{"formula": "LaPtPb2Si", "sg": "I4mm", "xc": "DFT (PBEsol)", "volume per atom [A^3/atom]": 24.1}